{"formula": "trigonal tellurium (10-11)", "case": "film thickness 11.6 Å", "experiment": "bulk Te (hexagonal, P3121): band gap 0.33 eV", "xc": "revTPSS", "computed band gap [eV]": 0.00}
{"formula": "ordered Ta0.5Nb0.5Br2.5Cl1.5", "sg": "P1", "xc": "r2SCANh", "computed band gap [eV]": 1.77}
{"formula": "HfSeS", "sg": "P3m1", "case": "freestanding sheet, 1L", "xc": "PBE", "ionization potential [eV]": 5.74}
{"formula": "zinc-blende beryllium selenide", "sg": "F-43m", "xc": "GFN1-xTB (tight binding)", "volume [Å³ per atom]": 17.0}